Simulation summary

compound & space group & case & functional & remark & principal ²⁹Si hyperfine value (smallest in size) [MHz] & principal ²⁹Si hyperfine value (middle in size) [MHz] & principal ²⁹Si hyperfine value (largest in size) [MHz] \\
\hline
4H-SiC & P63mc & Ge on Si's site next to a vacancy of C, 4H polytype, charge +1, spin 1/2, on the hexagonal site of Si and the quasi-cubic site of C, about Cs symmetry, nucleus: Si with 3 C at 1.85 to 1.90 Å, with the most spin, mean of 2 alike & HSE06 & the isotropic part lacks core polarization & -107 & -110 & -161 \\
c-elemental silicon & - & substitutional Zn dopant adjacent to a substitutional As dopant, charge 0, spin 1/2, about Cs symmetry, nucleus: Si with 4 Si at 2.35 to 2.36 Å, 3.81 Å from the atom with the most spin, mean of 2 alike, the lower in isotropic coupling's size of 2 such & HSE06 & the isotropic part lacks core polarization & -2.79 & -2.88 & -10.4 \\
quartz (silicon(IV) oxide) & P3221, trigonal & substitutional N impurity at the O site adjacent to a substitutional Ga impurity at the Si site, charge +1, spin 1/2, about C1 symmetry, nucleus: Si with 3 O at 1.59 to 1.63 Å and 1 N at 1.82 Å, 1.82 Å from the atom with the most spin & HSE06 & the isotropic part lacks core polarization & 15.5 & 18.6 & 19.4 \\
β-trisilicon tetranitride & P63/m, hexagonal & N vacancy defect adjacent to a Si-on-N antisite defect, charge +1, spin 1/2, on the N site with 3 Si at a mean 1.73 Å and the N site with 3 Si at a mean 1.74 Å, about C1 symmetry, nucleus: Si with 3 N at 1.73 to 1.74 Å, 3.02 Å from the atom with the most spin & HSE06 & the isotropic part lacks core polarization & -277 & -279 & -351 \\